Computed values

PtSe2, sheet, two layers, parallel, Se over Se; DFT (PBE); conduction band minimum below the vacuum level: 4.35 eV
tungsten(IV) telluride, sheet, bilayer, 0° twist, Te atop W; rev-vdW-DF2 (remark: doubtful); conduction band minimum below the vacuum level: 3.90 eV
WSSe, sheet, two layers, turned 180°, S over Se; HSE06@PBE (remark: doubtful); conduction band minimum below the vacuum level: 2.96 eV
indium(II) sulfide, sheet, two monolayers stacked with a 180° twist, sulfur above indium; PBE+D3(BJ); conduction band minimum below the vacuum level: 4.69 eV
ordered In₀.₅Ga₀.₅Te, sheet; HSE06@PBE (remark: doubtful); conduction band minimum below the vacuum level: 3.62 eV
Zn₂PI, sheet; PBE+D3(BJ) (remark: doubtful); conduction band minimum below the vacuum level: 3.25 eV
BiScSe₂Te, sheet; HSE06 hybrid DFT (remark: doubtful); conduction band minimum below the vacuum level: 3.90 eV
zirconium disulphide, sheet, bilayer, 0° twist, S atop Zr; r2SCAN meta-GGA; conduction band minimum below the vacuum level: 5.45 eV
Sb₂SeTe₂, sheet, bilayer, parallel stacking, Te over Te; PBE+D3(BJ) (remark: doubtful); conduction band minimum below the vacuum level: 4.90 eV
SnBiSbS4, sheet, two layers, parallel, S over Sb; DFT (PBE) (remark: doubtful); conduction band minimum below the vacuum level: 5.14 eV
gallium monoselenide, sheet, bilayer, parallel stacking, Se over Se; r2SCAN+D3(BJ); conduction band minimum below the vacuum level: 3.61 eV
BiSbSTe₂, sheet, double layer, interlayer rotation 180°, Te–Te eclipsed across the interface; DFT-LDA (remark: doubtful); conduction band minimum below the vacuum level: 5.80 eV
InSe, sheet, two layers, turned 180°, Se over In; PBE+D3(BJ); conduction band minimum below the vacuum level: 4.60 eV
AlInO₃, sheet, two monolayers stacked with a 180° twist, oxygen above aluminum; PBE+D3(BJ) (remark: doubtful); conduction band minimum below the vacuum level: 7.88 eV
stannic selenide, sheet, bilayer, 0° twist, Se atop Sn; DFT-LDA; conduction band minimum below the vacuum level: 5.76 eV
BiSbS₃, sheet, double layer, interlayer rotation 180°, S–S eclipsed across the interface; r2SCAN+D3(BJ) (remark: doubtful); conduction band minimum below the vacuum level: 5.26 eV
molybdenum(IV) telluride, sheet, bilayer, parallel stacking, Te over Te; r2SCAN+rVV10; conduction band minimum below the vacuum level: 3.86 eV
BiSbSe₃, sheet, bilayer, 0° twist, Se atop Sb; PBE+D4 (remark: doubtful); conduction band minimum below the vacuum level: 4.91 eV
SnO2, sheet; PBE+D3(BJ); conduction band minimum below the vacuum level: 5.68 eV
Bi₂Te₂S, sheet, double layer, interlayer rotation 180°, Te–Te eclipsed across the interface; r2SCAN+rVV10; conduction band minimum below the vacuum level: 4.51 eV
molybdenum(IV) selenide, sheet; DFT (PBE); conduction band minimum below the vacuum level: 3.81 eV
WSeTe, sheet, two monolayers stacked with a 180° twist, tellurium above tungsten; HSE06@PBE (remark: doubtful); conduction band minimum below the vacuum level: 4.15 eV
WS2, sheet, two layers, turned 180°, S over S; HSE06 hybrid DFT; conduction band minimum below the vacuum level: 3.65 eV
AlInCdS₄, sheet, double layer, interlayer rotation 180°, S–S eclipsed across the interface; RPBE+D3 (remark: doubtful); conduction band minimum below the vacuum level: 3.94 eV
MoSeTe, sheet, bilayer, 0° twist, Te atop Mo; DFT-LDA (remark: doubtful); conduction band minimum below the vacuum level: 5.01 eV
Sb₂Se₂Te, sheet, double layer, interlayer rotation 180°, Se–Se eclipsed across the interface; r2SCAN+D4 (remark: doubtful); conduction band minimum below the vacuum level: 4.07 eV
plumbous iodide, sheet, two monolayers stacked with a 180° twist, iodine above deeper-lying iodine; HSE03; conduction band minimum below the vacuum level: 3.67 eV
SnS2, sheet, two layers, turned 180°, S over S; HSE06 hybrid DFT; conduction band minimum below the vacuum level: 5.07 eV
InBiSeTe₂, sheet, bilayer, 0° twist, Te atop Se; DFT-LDA (remark: doubtful); conduction band minimum below the vacuum level: 5.32 eV
Bi2SeTe2, sheet, two layers, parallel, Te over Te; DFT-LDA (remark: doubtful); conduction band minimum below the vacuum level: 5.19 eV
InGaSSe, sheet, two layers, turned 180°, S over Se; HSE06@PBE (remark: doubtful); conduction band minimum below the vacuum level: 3.71 eV
ZrAsBr, sheet, bilayer, parallel stacking, As over As; HSE06@PBE (remark: doubtful); conduction band minimum below the vacuum level: 3.21 eV